Simulation summary

quartz (silica) (P3₂21, No. 154), Cu interstitial defect complexed with N incorporated on the O sublattice, charge +2, spin 1, about C1 symmetry, nucleus: O with 2 Si at 1.59 to 1.63 Å, 2.61 Å from the atom with the most spin by HSE06 → smallest-magnitude principal value of the ¹⁷O hyperfine tensor -3.19 MHz, ¹⁷O principal hyperfine coupling constant (middle by magnitude) -3.51 MHz, ¹⁷O HFC principal value Aii (greatest in magnitude) -15.0 MHz, core correction A1c to the ¹⁷O Fermi-contact hyperfine coupling 3.11 MHz
IGZO (P2/m, No. 10), vanadium incorporated on the Ga sublattice, Ga and Zn ordered in rows, charge +1, spin 1/2, about Cs symmetry, nucleus: O with 1 V at 1.71 Å and 2 Zn at 2.05 Å, 1.71 Å from the atom with the most spin by HSE06 → smallest-magnitude principal value of the ¹⁷O hyperfine tensor 5.28 MHz, ¹⁷O principal hyperfine coupling constant (middle by magnitude) 7.35 MHz, ¹⁷O HFC principal value Aii (greatest in magnitude) 11.5 MHz, core correction A1c to the ¹⁷O Fermi-contact hyperfine coupling -8.31 MHz
α-alumina (R3̄c, No. 167), Al vacancy complexed with Si incorporated on the Al sublattice, charge +1, spin 3/2, about C3 symmetry, nucleus: O with 4 Al at 1.86 to 2.07 Å, 2.28 Å from the atom with the most spin, mean of 3 alike by HSE06 (remark: the ground state is unsure) → smallest-magnitude principal value of the ¹⁷O hyperfine tensor -2.83 MHz, ¹⁷O principal hyperfine coupling constant (middle by magnitude) -2.91 MHz, ¹⁷O HFC principal value Aii (greatest in magnitude) -29.4 MHz, core correction A1c to the ¹⁷O Fermi-contact hyperfine coupling 7.24 MHz
monoclinic HfO2 (P21/c), S on O's site, charge +1, spin 1/2, on the O site with 3 Hf at a mean 2.08 Å, about C1 symmetry, nucleus: O with 4 Hf at 2.13 to 2.29 Å, 2.92 Å from the atom with the most spin by HSE06 (remark: this charge is never the stable one) → smallest-magnitude principal value of the ¹⁷O hyperfine tensor -3.93 MHz, ¹⁷O principal hyperfine coupling constant (middle by magnitude) -4.08 MHz, ¹⁷O HFC principal value Aii (greatest in magnitude) -11.2 MHz, core correction A1c to the ¹⁷O Fermi-contact hyperfine coupling 1.76 MHz
zinc oxide, N incorporated on the O sublattice complexed with N incorporated on the O sublattice, charge +1, spin 1/2, about C1 symmetry, nucleus: O with 4 Zn at 1.92 to 1.98 Å, 3.82 Å from the atom with the most spin by HSE06 (remark: this charge is never the stable one) → smallest-magnitude principal value of the ¹⁷O hyperfine tensor -12.6 MHz, ¹⁷O principal hyperfine coupling constant (middle by magnitude) -12.6 MHz, ¹⁷O HFC principal value Aii (greatest in magnitude) -20.6 MHz, core correction A1c to the ¹⁷O Fermi-contact hyperfine coupling 1.91 MHz